Computed values

1. F12NiV2 (R-3): r²SCAN+U theoretical density 3.44 g/cm3
2. TiMnRh2 (Fm-3m): r²SCAN+rVV10 heat of formation -0.75 eV atom⁻¹
3. BeIrTa (P-62m): r²SCAN magnetization M 0.00 μ_B/atom
4. Mn5NNa5P4 (P-1): r²SCAN V/N 18.1 Å³/atom
5. MnGeO3 (Pm-3m): r²SCAN heat of formation -1.53 eV atom⁻¹
6. AsBaFZn (P4/nmm): r²SCAN+rVV10 V/N 21.0 Å³/atom
7. Na3SbTe4 (P-43m): r²SCAN+rVV10 incompressibility 5 GPa
8. Mo2TiV (F-43m): GGA-PBE theoretical density 7.91 g/cm3, E_compound − E_competing phases 28 meV/atom, energy of cohesion 5.89 eV atom⁻¹, total density of states (TDOS) at E_F 1.32 per eV per atom
9. Lu6O12W (R-3): r²SCAN V/N 12.8 Å³/atom
10. Cu2SnBr6 (R-3): HSE calculated E_g^dir 1.45 eV
11. TiNbCSe (Pnma): GGA-PBE magnetization M 0.00 μ_B/atom
12. Fe4HfSi2 (P42/mnm): GGA-PBE magnetization M 0.00 μ_B/atom